Calculated properties

| formula | case | method | remark | result |
|---|---|---|---|---|
| amorphous SiO₂ surface bearing 4.1 OH groups per nm² | reaction OH* + EtSH → SEt* + H2O (EtSH = ethanethiol), surface cell area 1.45 nm² | ωB97M-V//r2SCAN+rVV10 | r2SCAN+rVV10 missed its lab check on barriers; one patch of a glass that a learned potential made; the slab has a lower form | activation energy from the adsorbed state 1.83 eV; apparent activation energy relative to the separated reactants 1.03 eV |
| H/Si(110) surface, H-covered everywhere but the reaction site | reaction Si3H8(g) → Si2H5* + SiH3* (dissociative adsorption) at two top atoms that surface each other across a trough (bare Si and bare Si), 1.25 nm² supercell | HSE06-D3(BJ)//r2SCAN+rVV10 | r2SCAN+rVV10 missed its lab check on barriers | activation barrier relative to the adsorbed state 0.51 eV; TS energy vs. separated reactants -0.11 eV; barrier for the reverse reaction 2.71 eV; E_a,overall (largest energy increase from any state to a later one) 0.51 eV |